According to BEEF-vdW on rescaled rev-vdW-DF2 geometries, a layer of atomic O on the Si-terminated C54-TiSi2(111) surface (axes a < b < c, 10.3 O atoms/nm²) (remark: the same calculation in rev-vdW-DF2 missed its lab check on pure metals; the clean surface is partly reconstructed; metastable, as a structure with one of the layer's atoms under the surface lies lower) has a mean adsorption energy per O atom (O taken from gaseous H2O minus H2, negative if exothermic) of -1.18 eV.

At the rev-vdW-DF2 level, a layer of atomic O on the Rh(100) surface (oxygen coverage 10.4 nm⁻²) (remark: this method missed its lab check on pure metals; the layer reconstructs the surface, and other reconstructions may be lower) shows a mean adsorption energy per O atom (O taken from gaseous H2O minus H2, negative if exothermic) of 0.57 eV.

At the rev-vdW-DF2 level, a layer of atomic O on the stepped Ir(211) surface (oxygen coverage 9.6 nm⁻²) (remark: this method missed its lab check on pure metals) shows a mean adsorption energy per O atom (O taken from gaseous H2O minus H2, negative if exothermic) of 0.63 eV.